{"formula": "ZrO2 (Pca2₁) doped with Sn at 6.25% of the cation sublattice", "case": "(111) film at +2% biaxial strain, one quasi-random Zr30Sn2O64 cell, uniform polarization reversal through the tetragonal structure", "xc": "DFT (r2SCAN)", "remark": "the same calculation in r2SCAN+rVV10 missed its lab check; real films switch at far lower fields", "intrinsic coercive field from max. dE/dP along the path, forward switching [MV/cm]": 7.0, "intrinsic coercive field from the maximum slope of the switching path, backward [MV/cm]": 6.5}
{"formula": "wurtzite AlN co-doped with Zn (12.5% of cation sites) and Ge (12.5% of cation sites)", "case": "stress-free, one quasi-random Al36Zn6Ge6N48 cell, uniform polarization reversal through the layered hexagonal structure", "xc": "DFT (LDA)", "remark": "the same calculation in r2SCAN+rVV10 missed its lab check; real films switch at far lower fields", "intrinsic coercive field from max. dE/dP along the path, forward switching [MV/cm]": 33.0, "intrinsic coercive field from the maximum slope of the switching path, backward [MV/cm]": 32.4}
{"formula": "erbium-doped ZrO2 in the polar Pca2_1 phase, Er on 6.25% of cation sites with compensating V_O on 1.56% of O sites", "case": "(111) film at +2% biaxial strain, one quasi-random Zr30Er2O63 cell, uniform polarization reversal through the tetragonal structure", "xc": "DFT-PBEsol", "remark": "the same calculation in r2SCAN+rVV10 missed its lab check; real films switch at far lower fields", "intrinsic coercive field from max. dE/dP along the path, forward switching [MV/cm]": 6.9, "intrinsic coercive field from the maximum slope of the switching path, backward [MV/cm]": 4.2}
{"formula": "wurtzite AlN with As on 4.17% of the anion sites", "case": "stress-free, Al48N46As2 cell, uniform polarization reversal through the layered hexagonal structure", "xc": "DFT-PBEsol", "remark": "the same calculation in r2SCAN+rVV10 missed its lab check; real films switch at far lower fields", "intrinsic coercive field from max. dE/dP along the path, forward switching [MV/cm]": 39.6, "intrinsic coercive field from the maximum slope of the switching path, backward [MV/cm]": 39.5}
{"formula": "gadolinium-doped HfO2 in the polar Pca2_1 phase, Gd on 12.5% of cation sites with compensating V_O on 3.12% of O sites", "case": "(111) film at 0% biaxial strain, one quasi-random Hf28Gd4O62 cell, uniform polarization reversal with the polar and spacer layers swapping roles", "xc": "DFT-PBEsol", "remark": "the same calculation in r2SCAN+rVV10 missed its lab check; real films switch at far lower fields", "intrinsic coercive field from max. dE/dP along the path, forward switching [MV/cm]": 9.1, "intrinsic coercive field from the maximum slope of the switching path, backward [MV/cm]": 1.9}
{"formula": "wurtzite AlN co-doped with Zn (8.33% of cation sites) and Ti (8.33% of cation sites)", "case": "(0001) film at +1% biaxial strain, one quasi-random Al40Zn4Ti4N48 cell, uniform polarization reversal through the layered hexagonal structure", "xc": "DFT (LDA)", "remark": "the same calculation in r2SCAN+rVV10 missed its lab check; real films switch at far lower fields", "intrinsic coercive field from max. dE/dP along the path, forward switching [MV/cm]": 24.9, "intrinsic coercive field from the maximum slope of the switching path, backward [MV/cm]": 24.2}
{"formula": "polar Pca2₁ phase of ZrO2 with 3.12 cat.% Sc and 3.12 cat.% V", "case": "stress-free, one quasi-random Zr30ScVO64 cell, uniform polarization reversal through the tetragonal structure", "xc": "r2SCAN+rVV10", "remark": "this method missed its lab check; probably an upper bound; real films switch at far lower fields", "intrinsic coercive field from max. dE/dP along the path, forward switching [MV/cm]": 8.7, "intrinsic coercive field from the maximum slope of the switching path, backward [MV/cm]": 8.6}
{"formula": "polar Pca2₁ phase of Hf0.5Zr0.5O2 with 6.25 cat.% Sr and 12.5 cat.% Nb", "case": "stress-free, one quasi-random Hf13Zr13Nb4Sr2O64 cell, uniform polarization reversal with oxygen crossing the cation planes, through Pbcm", "xc": "DFT (LDA)", "remark": "the same calculation in r2SCAN+rVV10 missed its lab check; real films switch at far lower fields", "intrinsic coercive field from max. dE/dP along the path, forward switching [MV/cm]": 14.5, "intrinsic coercive field from the maximum slope of the switching path, backward [MV/cm]": 16.5}
{"formula": "ZrO2 (Pca2₁) doped with Ce at 12.5% of the cation sublattice", "case": "(111) film at +2% biaxial strain, one quasi-random Zr28Ce4O64 cell, uniform polarization reversal through the tetragonal structure", "xc": "r2SCAN+rVV10", "remark": "this method missed its lab check; probably an upper bound; real films switch at far lower fields", "intrinsic coercive field from max. dE/dP along the path, forward switching [MV/cm]": 4.9, "intrinsic coercive field from the maximum slope of the switching path, backward [MV/cm]": 4.8}
{"formula": "indium-doped HfO2 in the polar Pca2_1 phase, In on 6.25% of cation sites with compensating V_O on 1.56% of O sites", "case": "(111) film at -2% biaxial strain, one quasi-random Hf30In2O63 cell, uniform polarization reversal through the tetragonal structure", "xc": "DFT (LDA)", "remark": "the same calculation in r2SCAN+rVV10 missed its lab check; the tetragonal structure is distorted; real films switch at far lower fields", "intrinsic coercive field from max. dE/dP along the path, forward switching [MV/cm]": 13.3, "intrinsic coercive field from the maximum slope of the switching path, backward [MV/cm]": 11.0}
{"formula": "wurtzite AlN co-doped with Mg (16.7% of cation sites) and Si (16.7% of cation sites)", "case": "(0001) film at +3% biaxial strain, one quasi-random Al32Mg8Si8N48 cell, uniform polarization reversal through the layered hexagonal structure", "xc": "r2SCAN+rVV10", "remark": "this method missed its lab check; real films switch at far lower fields", "intrinsic coercive field from max. dE/dP along the path, forward switching [MV/cm]": 26.1, "intrinsic coercive field from the maximum slope of the switching path, backward [MV/cm]": 26.1}
{"formula": "gallium-doped ZrO2 in the polar Pca2_1 phase, Ga on 6.25% of cation sites with compensating V_O on 1.56% of O sites", "case": "(001) film at 0% biaxial strain, one quasi-random Zr30Ga2O63 cell, uniform polarization reversal with the polar and spacer layers swapping roles", "xc": "DFT-PBEsol", "remark": "the same calculation in r2SCAN+rVV10 missed its lab check; real films switch at far lower fields", "intrinsic coercive field from max. dE/dP along the path, forward switching [MV/cm]": 4.6, "intrinsic coercive field from the maximum slope of the switching path, backward [MV/cm]": 2.9}
{"formula": "polar Pca2₁ phase of HfO2 with 3.12 cat.% Sr and 6.25 cat.% Ta", "case": "stress-free, one quasi-random Hf29Ta2SrO64 cell, uniform polarization reversal through the tetragonal structure", "xc": "DFT (LDA)", "remark": "the same calculation in r2SCAN+rVV10 missed its lab check; real films switch at far lower fields", "intrinsic coercive field from max. dE/dP along the path, forward switching [MV/cm]": 16.2, "intrinsic coercive field from the maximum slope of the switching path, backward [MV/cm]": 16.6}
{"formula": "polar orthorhombic (Pca21) HfO2 with Sr on 3.12% of the cation sites and Nb on 6.25% of the cation sites", "case": "stress-free, one quasi-random Hf29Nb2SrO64 cell, uniform polarization reversal through the tetragonal structure", "xc": "r2SCAN+rVV10", "remark": "this method missed its lab check; real films switch at far lower fields", "intrinsic coercive field from max. dE/dP along the path, forward switching [MV/cm]": 15.3, "intrinsic coercive field from the maximum slope of the switching path, backward [MV/cm]": 15.1}
{"formula": "neodymium-doped HfO2 in the polar Pca2_1 phase, Nd on 6.25% of cation sites with compensating V_O on 1.56% of O sites", "case": "(111) film at -2% biaxial strain, one quasi-random Hf30Nd2O63 cell, uniform polarization reversal through the tetragonal structure", "xc": "DFT (LDA)", "remark": "the same calculation in r2SCAN+rVV10 missed its lab check; real films switch at far lower fields", "intrinsic coercive field from max. dE/dP along the path, forward switching [MV/cm]": 9.8, "intrinsic coercive field from the maximum slope of the switching path, backward [MV/cm]": 7.5}
{"formula": "beryllium-doped Hf0.5Zr0.5O2 in the polar Pca2_1 phase, Be on 3.12% of cation sites with compensating V_O on 1.56% of O sites", "case": "(001) film at +2% biaxial strain, one quasi-random Zr16Hf15BeO63 cell, uniform polarization reversal with oxygen crossing the cation planes, through Pbcm", "xc": "DFT-PBEsol", "remark": "the same calculation in r2SCAN+rVV10 missed its lab check; real films switch at far lower fields", "intrinsic coercive field from max. dE/dP along the path, forward switching [MV/cm]": 14.7, "intrinsic coercive field from the maximum slope of the switching path, backward [MV/cm]": 14.4}
{"formula": "polar orthorhombic (Pca21) ZrO2 with Zn on 3.12% of the cation sites and compensating vacancies on 1.56% of the O sites", "case": "(001) film at +2% biaxial strain, one quasi-random Zr31ZnO63 cell, uniform polarization reversal with oxygen crossing the cation planes, through Pbcm", "xc": "r2SCAN+rVV10", "remark": "this method missed its lab check; real films switch at far lower fields", "intrinsic coercive field from max. dE/dP along the path, forward switching [MV/cm]": 13.1, "intrinsic coercive field from the maximum slope of the switching path, backward [MV/cm]": 13.1}
{"formula": "Y- and Cl-doped o-ZrO2 (Pca2₁), Y on 3.12% of cation sites and Cl on 1.56% of anion sites", "case": "stress-free, one quasi-random Zr31YO63Cl cell, uniform polarization reversal with the polar and spacer layers swapping roles", "xc": "r2SCAN+rVV10", "remark": "this method missed its lab check; another path to the same state is lower; real films switch at far lower fields", "intrinsic coercive field from max. dE/dP along the path, forward switching [MV/cm]": 13.8, "intrinsic coercive field from the maximum slope of the switching path, backward [MV/cm]": 11.1}
{"formula": "polar orthorhombic (Pca21) HfO2 with Ti on 6.25% of the cation sites", "case": "(001) film at +2% biaxial strain, one quasi-random Hf30Ti2O64 cell, uniform polarization reversal with oxygen crossing the cation planes, through Pbcm", "xc": "r2SCAN+rVV10", "remark": "this method missed its lab check; real films switch at far lower fields", "intrinsic coercive field from max. dE/dP along the path, forward switching [MV/cm]": 16.2, "intrinsic coercive field from the maximum slope of the switching path, backward [MV/cm]": 16.2}
{"formula": "polar Pca2₁ phase of ZrO2 with 3.12 cat.% Ca and 3.12 cat.% W", "case": "stress-free, one quasi-random Zr30CaWO64 cell, uniform polarization reversal with the polar and spacer layers swapping roles", "xc": "DFT (LDA)", "remark": "the same calculation in r2SCAN+rVV10 missed its lab check; real films switch at far lower fields", "intrinsic coercive field from max. dE/dP along the path, forward switching [MV/cm]": 9.5, "intrinsic coercive field from the maximum slope of the switching path, backward [MV/cm]": 9.7}
{"formula": "polar Pca2₁ phase of ZrO2 with 12.5 cat.% La and 6.25 cat.% Mo", "case": "stress-free, one quasi-random Zr26La4Mo2O64 cell, uniform polarization reversal through the tetragonal structure", "xc": "DFT-PBEsol", "remark": "the same calculation in r2SCAN+rVV10 missed its lab check; probably an upper bound; the tetragonal structure is distorted; real films switch at far lower fields", "intrinsic coercive field from max. dE/dP along the path, forward switching [MV/cm]": 5.9, "intrinsic coercive field from the maximum slope of the switching path, backward [MV/cm]": 12.2}
{"formula": "wurtzite AlN with Mg on 25% of the cation sites and Zr on 25% of the cation sites, with the dopants filling adjacent basal planes in turn", "case": "stress-free, Al24Mg12Zr12N48 cell, uniform polarization reversal through the layered hexagonal structure", "xc": "DFT-PBEsol", "remark": "the same calculation in r2SCAN+rVV10 missed its lab check; real films switch at far lower fields", "intrinsic coercive field from max. dE/dP along the path, forward switching [MV/cm]": 8.8, "intrinsic coercive field from the maximum slope of the switching path, backward [MV/cm]": 8.8}
{"formula": "S-for-anion substituted Pca21 HfO2, 6.25% of the anion sites", "case": "stress-free, Hf32O60S4 cell, uniform polarization reversal with oxygen crossing the cation planes, through Pbcm", "xc": "r2SCAN+rVV10", "remark": "this method missed its lab check; real films switch at far lower fields", "intrinsic coercive field from max. dE/dP along the path, forward switching [MV/cm]": 12.2, "intrinsic coercive field from the maximum slope of the switching path, backward [MV/cm]": 12.2}
{"formula": "calcium-doped ZrO2 in the polar Pca2_1 phase, Ca on 6.25% of cation sites with compensating V_O on 3.12% of O sites", "case": "(111) film at 0% biaxial strain, one quasi-random Zr30Ca2O62 cell, uniform polarization reversal with oxygen crossing the cation planes, through Pbcm", "xc": "DFT (r2SCAN)", "remark": "the same calculation in r2SCAN+rVV10 missed its lab check; the polar phase is strongly distorted; real films switch at far lower fields", "intrinsic coercive field from max. dE/dP along the path, forward switching [MV/cm]": 15.2, "intrinsic coercive field from the maximum slope of the switching path, backward [MV/cm]": 19.1}